First-principles data

- Rh3Ge2 [P-3m1]: DFT (r2SCAN) (ρλ)_max (worst transport axis) 14.6 ×10⁻¹⁶ Ω m²
- Al$_{5}$PdTi$_{4}$ [P4/mmm]: DFT (r2SCAN) (ρλ)_max (worst transport axis) 25.7 ×10⁻¹⁶ Ω m²
- In$_{2}$Ni$_{9}$Ta [P4/mmm]: DFT (r2SCAN) (ρλ)_max (worst transport axis) 29.8 ×10⁻¹⁶ Ω m², degree of transport spin polarisation 13 %
- Ga$_{4}$PdRhEu$_{2}$ [Amm2]: DFT (r2SCAN) (ρλ)_max (worst transport axis) 17.3 ×10⁻¹⁶ Ω m², degree of transport spin polarisation -33 %
- Rh$_{3}$Fe$_{2}$Sr [P6/mmm]: DFT (r2SCAN) (ρλ)_max (worst transport axis) 23.0 ×10⁻¹⁶ Ω m², degree of transport spin polarisation 12 %
- Pd$_{3}$NiSe$_{6}$ [R3]: DFT (r2SCAN) (ρλ)_max (worst transport axis) 28.3 ×10⁻¹⁶ Ω m²
- Mn2Sn [P63/mmc]: DFT (r2SCAN) (ρλ)_max (worst transport axis) 23.9 ×10⁻¹⁶ Ω m²
- AuIn2Te [R-3m]: r2SCAN+rVV10 (ρλ)_max (worst transport axis) 14.6 ×10⁻¹⁶ Ω m²
- Ga$_{3}$Zn$_{4}$CuCa$_{2}$ [P-4m2]: DFT (r2SCAN) (ρλ)_max (worst transport axis) 16.2 ×10⁻¹⁶ Ω m²
- InNi$_{2}$Ca$_{2}$ [Cmmm]: DFT (r2SCAN) (ρλ)_max (worst transport axis) 15.6 ×10⁻¹⁶ Ω m², degree of transport spin polarisation 12 %
- Y2PdCuGa4 [Amm2]: DFT (r2SCAN) (ρλ)_max (worst transport axis) 34.0 ×10⁻¹⁶ Ω m²
- CuPd$_{6}$W [P4/mmm]: DFT (r2SCAN) (ρλ)_max (worst transport axis) 19.9 ×10⁻¹⁶ Ω m²
- Co$_{9}$Si$_{4}$B$_{2}$ [I-42m]: DFT (r2SCAN) (ρλ)_max (worst transport axis) 35.9 ×10⁻¹⁶ Ω m², degree of transport spin polarisation 67 %
- RuNb$_{3}$Ti$_{2}$ [P6$_{3}$/mmc]: DFT (r2SCAN) (ρλ)_max (worst transport axis) 28.5 ×10⁻¹⁶ Ω m²
- Sc4RuRh2Sn [R-3m]: DFT (r2SCAN) (ρλ)_max (worst transport axis) 18.8 ×10⁻¹⁶ Ω m²
- Al$_{6}$Ag [R-3m]: DFT (r2SCAN) (ρλ)_max (worst transport axis) 9.77 ×10⁻¹⁶ Ω m²
- Pt$_{3}$RhLa$_{2}$Ge$_{4}$ [P-4m2]: DFT (r2SCAN) (ρλ)_max (worst transport axis) 75.1 ×10⁻¹⁶ Ω m², degree of transport spin polarisation 8 %
- PtZnSr$_{2}$O$_{6}$ [P2$_{1}$/c]: DFT (r2SCAN) (ρλ)_max (worst transport axis) 54.5 ×10⁻¹⁶ Ω m², degree of transport spin polarisation -100 %
- Ba2Pd4Ge3Bi [P-4m2]: DFT (r2SCAN) (ρλ)_max (worst transport axis) 44.3 ×10⁻¹⁶ Ω m²
- Ga$_{4}$ZnRh$_{3}$Y$_{2}$ [P-4m2]: DFT (r2SCAN) (ρλ)_max (worst transport axis) 31.4 ×10⁻¹⁶ Ω m²
- Sn$_{5}$AuSe$_{4}$ [I4/mmm]: r2SCAN+rVV10 (ρλ)_max (worst transport axis) 31.0 ×10⁻¹⁶ Ω m²
- TiCrMgS$_{4}$ [Imma]: DFT (r2SCAN) (ρλ)_max (worst transport axis) 309 ×10⁻¹⁶ Ω m², degree of transport spin polarisation 100 %
- Ru$_{2}$Mg$_{2}$As [P4/mbm]: DFT (r2SCAN) (ρλ)_max (worst transport axis) 34.9 ×10⁻¹⁶ Ω m²
- Cr$_{3}$Cu$_{2}$AsS$_{8}$ [R-3m]: DFT (r2SCAN) (ρλ)_max (worst transport axis) 47.9 ×10⁻¹⁶ Ω m², degree of transport spin polarisation -16 %
- Ti4Zn3Ga [Pmmm]: DFT (r2SCAN) (ρλ)_max (worst transport axis) 22.6 ×10⁻¹⁶ Ω m²
- Rh$_{3}$Mn$_{2}$Ti [P4/mmm]: DFT (r2SCAN) (ρλ)_max (worst transport axis) 33.2 ×10⁻¹⁶ Ω m²
- Pt$_{3}$Y$_{8}$PTe$_{4}$ [R-3m]: r2SCAN+rVV10 (ρλ)_max (worst transport axis) 38.2 ×10⁻¹⁶ Ω m²
- Sn$_{3}$Ca$_{4}$Sr$_{3}$N$_{2}$ [Cmmm]: DFT (r2SCAN) (ρλ)_max (worst transport axis) 606 ×10⁻¹⁶ Ω m²
- iron tetraboride (FeB$_{4}$) [Immm]: DFT (r2SCAN) (ρλ)_max (worst transport axis) 27.8 ×10⁻¹⁶ Ω m²
- Y2NiRu3 [R-3m]: DFT (r2SCAN) (ρλ)_max (worst transport axis) 79.7 ×10⁻¹⁶ Ω m²
- NiLa$_{2}$N$_{3}$ [Immm]: DFT (r2SCAN) (ρλ)_max (worst transport axis) 144 ×10⁻¹⁶ Ω m², degree of transport spin polarisation -88 %
- Ni$_{3}$CaP$_{2}$ [C2/m]: DFT (r2SCAN) (ρλ)_max (worst transport axis) 33.8 ×10⁻¹⁶ Ω m²